Calculated properties

According to DFT (PBE), cubic SrTiO3 in Pm-3m (-3.6% biaxial strain in the (110) plane, other dimensions held) has an energy relative to the unstrained cell of 46.23 meV/atom and a mean in-plane stress, positive in tension of -17.92 GPa.
According to PET-OMat-S (machine-learned potential), Si in C2/m (+1.6% biaxial strain in the (001) plane) has an energy relative to the unstrained cell of 5.081 meV/atom and a mean in-plane stress, positive in tension of 2.338 GPa.
At the PET-OMat-S+D3(BJ) (machine-learned potential) level, Hf2TiSiO8 in I-4m2 (+2% biaxial strain in the (001) plane) shows an energy relative to the unstrained cell of 10.36 meV/atom and a mean in-plane stress, positive in tension of 6.954 GPa.
At the Vashishta (force field) level, orthorhombic tridymite (SiO2) in C2221 (+1% biaxial strain in the (001) plane) shows an energy relative to the unstrained cell of 0.589 meV/atom and a mean in-plane stress, positive in tension of 0.649 GPa.
At the EAM (force field) level, Pd2Au in Immm (+4.5% shear strain between [100] and [010]) shows an energy relative to the unstrained cell of 5.637 meV/atom and a shear stress of 2.616 GPa.
At the PET-MAD-S 1.6 (machine-learned potential) level, TiZrHf2O8 in Pm (+1.6% uniaxial strain along [010], other dimensions held) shows an energy relative to the unstrained cell of 2.312 meV/atom and a uniaxial stress, positive in tension of 4.115 GPa.
At the PET-OMat-S+D3(BJ) (machine-learned potential) level, W3MoS2Se6 in P3m1 (-2.4% uniaxial strain along [11-20]) shows an energy relative to the unstrained cell of 6.834 meV/atom and a uniaxial stress, positive in tension of -4.842 GPa.
According to PET-OMAD-S (machine-learned potential), NiSi2 in Fm-3m (-3% uniaxial strain along [001]) has an energy relative to the unstrained cell of 4.701 meV/atom and a uniaxial stress, positive in tension of -3.832 GPa.
At the CHGNet 0.3.0 (machine-learned potential) level, ZrTi2N3 in C2/m (+2.4% biaxial strain in the (010) plane) shows an energy relative to the unstrained cell of 10.07 meV/atom and a mean in-plane stress, positive in tension of 6.332 GPa.
According to DFT (PBEsol), trigonal Te in P3_121 (+2% biaxial strain in the (0001) plane) has an energy relative to the unstrained cell of 2.499 meV/atom and a mean in-plane stress, positive in tension of 0.742 GPa.
At the GFN1-xTB (tight binding) level, PtSnZr2S8 in C2/m (-1.2% biaxial strain in the (100) plane) shows an energy relative to the unstrained cell of 1.112 meV/atom and a mean in-plane stress, positive in tension of -0.714 GPa.
At the PET-OMat-S (machine-learned potential) level, Si5C3Ge2 in Cm (+1.2% uniaxial strain along [001]) shows an energy relative to the unstrained cell of 1.285 meV/atom and a uniaxial stress, positive in tension of 2.419 GPa.
According to EAM (force field), CuAgMg in Imma (-2% uniaxial strain along [010]) has an energy relative to the unstrained cell of 1.768 meV/atom and a uniaxial stress, positive in tension of -1.655 GPa.
At the MACE-MPA-0 (machine-learned potential) level, rhombohedral BiAgSe2 (+1.2% uniaxial strain along [11-20]) shows an energy relative to the unstrained cell of 0.558 meV/atom and a uniaxial stress, positive in tension of 0.593 GPa.
According to DFT (r2SCAN), Tl2CO3 in C2/m (+4.5% biaxial strain in the (010) plane) has an energy relative to the unstrained cell of 7.582 meV/atom and a mean in-plane stress, positive in tension of 1.603 GPa.
According to rev-vdW-DF2, SnGeSSe in Pmc2_1 (+1% uniaxial strain along [001]) has an energy relative to the unstrained cell of 0.358 meV/atom and a uniaxial stress, positive in tension of 0.549 GPa.
At the rev-vdW-DF2 level, W2Se3Te in P3m1 (+2.4% uniaxial strain along [1-100]) shows an energy relative to the unstrained cell of 6.152 meV/atom and a uniaxial stress, positive in tension of 3.760 GPa.
According to DFT-LDA, Zn4CdTe5 in I-4m2 (+1.5% biaxial strain in the (001) plane, other dimensions held) has an energy relative to the unstrained cell of 4.532 meV/atom and a mean in-plane stress, positive in tension of 1.617 GPa.
At the vdW-DF2 level, K2ClBr in R-3m (-3% biaxial strain in the (0001) plane) shows an energy relative to the unstrained cell of 4.954 meV/atom and a mean in-plane stress, positive in tension of -0.787 GPa.
According to MACE-MPA-0+D3(BJ) (machine-learned potential), MoW3S8 in Imm2 (+1% uniaxial strain along [100]) has an energy relative to the unstrained cell of 1.410 meV/atom and a uniaxial stress, positive in tension of 2.477 GPa.
At the SevenNet-l3i5 (machine-learned potential) level, ZrSi2 in Cmcm (+1% biaxial strain in the (001) plane, other dimensions held) shows an energy relative to the unstrained cell of 2.781 meV/atom and a mean in-plane stress, positive in tension of 2.584 GPa.
At the DFT (r2SCAN) level, Si3GeSn2 in Imm2 (+2% biaxial strain in the (001) plane, other dimensions held) shows an energy relative to the unstrained cell of 9.316 meV/atom and a mean in-plane stress, positive in tension of 2.948 GPa.
According to DFT (PBE), cubic NbKO3 (-2% biaxial strain in the (001) plane) has an energy relative to the unstrained cell of 14.92 meV/atom and a mean in-plane stress, positive in tension of -9.651 GPa.
At the MACE-MPA-0 (machine-learned potential) level, NbTaC2 in R-3m (+3.6% biaxial strain in the (0001) plane) shows an energy relative to the unstrained cell of 50.83 meV/atom and a mean in-plane stress, positive in tension of 18.92 GPa.
At the MACE-MPA-0 (machine-learned potential) level, MnGeO3 in R3c (-1.2% biaxial strain in the (0001) plane) shows an energy relative to the unstrained cell of 3.784 meV/atom and a mean in-plane stress, positive in tension of -4.739 GPa.
At the EAM (force field) level, gamma-TiCu in P4/nmm (+0.75% biaxial strain in the (001) plane) shows an energy relative to the unstrained cell of 0.389 meV/atom and a mean in-plane stress, positive in tension of 0.558 GPa.
According to SevenNet-l3i5 (machine-learned potential), SbFeO3 in R3m (+1.5% uniaxial strain along [0001], other dimensions held) has an energy relative to the unstrained cell of 0.974 meV/atom and a uniaxial stress, positive in tension of 1.506 GPa.
According to hybrid DFT (HSE06), TiZrPb2O6 in P4mm (-1% biaxial strain in the (001) plane) (remark: doubtful: it includes the strain energy of another functional's geometry) has an energy relative to the unstrained cell of 0.793 meV/atom.
At the MACE-MPA-0 (machine-learned potential) level, MgCdZn2O4 in Pm (+2% uniaxial strain along [001], other dimensions held) shows an energy relative to the unstrained cell of 2.621 meV/atom and a uniaxial stress, positive in tension of 3.109 GPa.
According to DFT (PBE), AlIn3P2As2 in R3m (+1.5% uniaxial strain along [1-100]) has an energy relative to the unstrained cell of 1.517 meV/atom and a uniaxial stress, positive in tension of 1.248 GPa.
At the DFT (PBE) level, Co2Rh in P-6m2 (-2% uniaxial strain along [0001]) (remark: doubtful) shows an energy relative to the unstrained cell of 5.675 meV/atom.
According to DFT (PBE), B1 LiCl (+1.6% biaxial strain in the (110) plane) has an energy relative to the unstrained cell of 1.840 meV/atom and a mean in-plane stress, positive in tension of 1.058 GPa.